First-principles data

Li14Cu2O9 [P-3] / r2SCAN meta-GGA / ΔEf -1.7 eV atom⁻¹
HfZrMoIr [F-43m] / DFT (PBEsol) / density of states within about 0.4 eV of the Fermi energy 0.755 states/eV per atom
AgSn4 [P4/nbm] / r²SCAN+SOC (remark: doubtful: it includes the strain energy of another functional's geometry) / ΔEf 0.1 eV atom⁻¹
InBiS [C2/m], 2D sheet, N = 2 layers / optB88-vdW / orientationally averaged effective hole mass (harmonic average) 0.159 m₀
Hf5TaC4N2 [P-3m1], Zr_Hf defect (site 3 of 3), 1-in-15 replacement / DFT (PBEsol) / substitutional energy 0.0 eV
ordered Si0.5Sn0.5 [Fmmm] / r2SCAN meta-GGA / unit-cell edge length a 4.170 Å / unit cell dimension b 9.961 Å / c 10.98 Å
TaW4MoN6 [P3m1] / HISS / density of states within about 0.4 eV of the Fermi energy 0.541 states/eV per atom
Sc2Pd9Te [P4/mmm], P_Te defect, 1-in-4 replacement / HSEsol / density of states within about 0.4 eV of the Fermi energy 0.276 states/eV per atom
MgCu5 [R32], (10-10) surface, 6.5 Å film / DFT (PBEsol) / specific surface energy 1.6 J/m2
Nb8Co [I4/mmm], (1 0 0) surface, 4.8 Å thick layer / DFT (PBEsol) / specific surface energy 2.7 J/m2
Ru4RhNi [P3m1], (11-20) surface, 5.3 Å thick layer / DFT (PBEsol) / specific surface energy 3.4 J/m2
Rb2CuF5 [P4/mmm], neutral Cu_i defect, cell size N_atoms = 32 / DFT (PBEsol) / net spin magnetic moment per cell 0.976 μ_B / maximum spin magnetic moment on a single atom 0.877 μ_B
CaCuIn [P31m], neutral Cu-on-In antisite, 27-atom cell, from the pure elements / MACE-MPA-0 (machine-learned potential) / E_f 0.9 eV
Ti2FeCoSb2 [P-4m2], W_Ti defect, 1-in-8 replacement / r2SCAN meta-GGA (remark: doubtful) / substitutional energy 1.5 eV
ordered CaMgSi0.5Ge0.5 [Imma] / DFT-LDA (remark: doubtful: it includes the strain energy of another functional's geometry) / ΔEf -0.6 eV atom⁻¹
BaAgAl3 [I4mm], neutral V_Al defect (4-fold site), 25-atom supercell, referenced to the pure elements / r2SCAN meta-GGA / E_f 0.9 eV